CaTiO3-based perovskite alloy with 3 Y on the Ca sublattice and 3 Al on the Ti sublattice per 8 formula units, SQS, no configurational averaging, zero stress, space group: P1, pseudocubic axes: a ≤ b ≤ c by DFT (PBEsol) (remark: not checked against measurements; the perovskite cell's tilts and polarity may come from its cation order; includes local shifts around the defects) -> mean polar displacement of Ti along a 0.002 Å, mean polar displacement of Ti along b 0.010 Å, mean polar displacement of Ti along c 0.014 Å
monoclinic HfO2, Tc on Hf's site, net spin 3 μB at charge 0 and 2 μB at charge -1 by DD-r2SCAN (remark: the host also self-traps holes; such values missed their lab check) -> emission width at 0 K (hole capture at charge -1) 0.54 eV
β-Si3N4(0001) with surface densities of 6.0 nm⁻² for NH2 and 6.0 nm⁻² for NH, band of the scissor of NH2 bonded to Hf and Si (3 modes per cell) at the reacting site before the step N-HfCl3* + NH3 → N-HfCl2(NH2)* + HCl (earlier: HfCl4 binds at N-H and loses Cl as HCl), 1.5 nm² per periodic cell by DFT (PBEsol) (remark: not checked against measurements) -> infrared intensity (per cell, field normal to the surface) 26 km/mol
HfO2:Sc,Nb (3.12 and 3.12 cat%, respectively) in the monoclinic P21/c phase, zero stress, one Hf30ScNbO64 special quasirandom structure (SQS) by DFT (PBEsol) (remark: not checked against measurements) -> mean optical permittivity 5.02
bare W(110) versus amorphous Si3N4 with 4.3 NH2 and 4.3 NH per nm², initial uptake of AlCl3 after the inhibitor (dimethylamino)trimethylsilane (100 Pa; a full layer wherever it stays), precursor at 10 Pa by transition-state theory on rev-vdW-DF2//r2SCAN+rVV10 (no better than guessing on published processes) (remark: this method missed its lab check on sticking probabilities; first steps on ideal surfaces, not a film's selectivity; one patch of a glass that a learned potential made; the slab has a lower form; this approach missed its lab check on selectivity; uptake on Si3N4 may be too high; uptake on W(110) is rough) -> log10 of the uptake rate on W(110) over that on Si3N4 (150 °C) 0.0, log10 of the uptake rate on W(110) over that on Si3N4 (250 °C) -0.1, log10 of the uptake rate on W(110) over that on Si3N4 (350 °C) -0.7
perovskite-phase BaTiO3 with 1 titanium substituted for barium and 1 barium vacancy for every 8 formula units, most stable configuration found, fully relaxed cell by DFT-LDA (remark: not checked against measurements) -> energy relative to 0.75 perovskite BaTiO3 + 0.375 rutile TiO2 388.3 meV per formula unit
AlCl2I(ads) → AlClI(ads) + Cl(ads) on Al-terminated θ-phase CuAl2(001) by RPBE//rev-vdW-DF2 -> activation barrier from the adsorbed reactant 0.35 eV, energy of the transition state relative to the gas-phase reactant -0.88 eV
one additional In atom in an amorphous SiOₓ network with x = 1.5, net charge 0, mean of per-cell minimum-energy sites by r2SCAN+rVV10 on r2SCAN geometries (remark: not checked against measurements; the glass is a bond-switching model) -> solution energy (against bulk In) 1.49 eV, solution energy (against a free In atom) -1.15 eV
pair of neutral In and W atoms in vacuum, CM-frame energies, classical scattering off the repulsive wall of the lowest electronic state found by scalar-relativistic Hartree-Fock (remark: not checked against measurements) -> momentum-transfer cross section (at 100 eV) 5.65 Å², momentum-transfer cross section (at 300 eV) 3.57 Å², momentum-transfer cross section (at 1000 eV) 2.05 Å², momentum-transfer cross section (at 3000 eV) 1.16 Å²
bulk PbZr0.5Ti0.5O3 with the polar tetragonal P4mm structure, ordered alloy, stress-free by r2SCAN+rVV10 (remark: not checked against measurements) -> spontaneous polarization normal to (001) 84.5 μC/cm²
Si(nPr)Cl3 adsorbed on hydroxylated α-Al2O3(0001), with 15.3 bridging OH per nm², molecular adsorption, coverage 0.73 nm⁻² by RPBE-D3//r2SCAN+rVV10 (remark: not checked against measurements) -> adsorption energy (negative if bound) -0.76 eV
B2 CuZn by HSE06 hybrid DFT (remark: not checked against measurements) -> Fermi surface area summed over both spins 42.9 Å⁻², mean Fermi velocity 16.6 ×10⁵ m/s, density of states at the Fermi level 0.202 states/(eV atom)
bare (111)-oriented rhodium surface, Cl atom (bonded to 3 Rh of the surface) of reacted WCl6 (split into Cl5W (on Rh) and Cl (on Rh)), surface coverage 1.01 nm⁻² by r2SCAN ΔSCF on r2SCAN+rVV10 geometries (remark: its lab check passed, but had no case like this; other products may be lower) -> core-level Cl 2p3/2 binding energy (from the Fermi level, calibrated to one measured line) 198.54 eV
polar orthorhombic (Pca21) Hf0.5Zr0.5O2 with Ca on 3.12% of the cation sites and compensating vacancies on 1.56% of the O sites, (001) film at 0% biaxial strain, one quasi-random Zr16Hf15CaO63 cell by r2SCAN+rVV10 (remark: not checked against measurements) -> theoretical band gap (counting any defect levels) 3.97 eV
gaseous AlCl2(OMe), name: dichloro(methoxo)aluminium by PBE0-D3(BJ)//ωB97X-D3(BJ) (remark: not checked against measurements) -> vertical ionization energy 10.80 eV, adiabatic ionization energy 10.09 eV, adiabatic electron affinity 1.03 eV, anion vertical detachment energy 2.51 eV
amorphous InGaZnO_x (In/Ga/Zn molar ratio 2/1/2), O atom (bonded to 1 In and 3 Zn; 2.37 Å from the defect) at an O vacancy (charge +2; the missing O was bonded to 2 In and 2 Zn; nearest metals Zn at 1.8 Å, In at 2.3 Å, Zn at 2.9 Å, In at 2.9 Å and Zn at 3.2 Å) by LAK on r2SCAN geometries (remark: such values missed their lab check; a learned potential made the glass) -> quadrupole coupling C_Q of ¹⁷O -1.91 MHz
bare Cu(100), ordered monolayer of the amine C18H39N (R-NH2 → RNH2*, R = octadecyl), 5.26 molecules per nm², 2 per cell by r2SCAN+rVV10 on rev-vdW-DF2 geometries (remark: not checked against measurements) -> work function of the uncoated surface 4.67 eV
alpha-quartz O2Si in #154, O-site C paired with Si-site C (C(O)–C(Si)), charge -1, spin 1/2, about C1 symmetry, nucleus: C with 3 O at 1.39 to 1.42 Å and 1 C at 1.50 Å, part of the defect, 1.5 Å from the atom with the most spin by r2SCAN on HSE06 geometries (remark: this charge is never the stable one; in a test radical the isotropic part was over 25% off the all-electron value) -> isotropic ¹³C hyperfine coupling a -28.9 MHz, axial ¹³C hyperfine coupling b (A∥ = a + 2b) 1.63 MHz
dissociation of adsorbed Si3H8 into adsorbed SiH3SiH2SiH2 and H on Mo/Si-terminated tetragonal MoSi2(110) by r2SCAN+rVV10//rev-vdW-DF2 (remark: not checked against measurements; an adsorbate has partly split; a bond is so stretched that an adsorbate may be little more than its pieces) -> reaction energy (each species adsorbed separately) -0.17 eV
ζ-Nb2O5, interstitial Al atom (Al(i)), μi = μi(pure element) for every species by rev-vdW-DF2 with HSE06 band edges (remark: a lower state may be missing; not checked against measurements) -> formation energy with Fermi level in mid gap -6.33 eV, most stable charge with Fermi level in mid gap 3 e
orthorhombic Al2Ti in #65, random distribution of aluminum vacancies, 6.2 defects per 100 lattice sites, i.e. 9% of the Al sublattice, static lattice, directionally averaged by PBEsol + Kubo-Greenwood (remark: not checked against measurements) -> residual resistivity 96.6 μΩ cm, residual resistivity per defect concentration 15 μΩ cm per % of sites
the gas-phase reaction GaMe3(SMe2) → GaMe3 + Me2S by a collision-limit estimate on CCSD(T)//PBE0-D3(BJ) (remark: not checked against measurements; at the collision or kT/h limit) -> log10 of an upper bound on the high-pressure rate constant in s⁻¹ (400 °C) 13.1
L10 PdZn in P4/mmm by PBEsol + Boltzmann transport (remark: the same calculation in r2SCAN missed its lab check) -> electron mean free path at 295 K, as ρλ over the phonon-limited resistivity (along a) 31.5 nm, electron mean free path at 295 K, as ρλ over the phonon-limited resistivity (along c) 29.0 nm, current-weighted electron mean free path at 295 K (along a) 34.2 nm, current-weighted electron mean free path at 295 K (along c) 31.9 nm
the gas-phase reaction GaH2F → GaH2 + F by r2SCAN-D4//PBE0-D3(BJ) (remark: not checked against measurements) -> bond dissociation enthalpy at 298 K 548.7 kJ/mol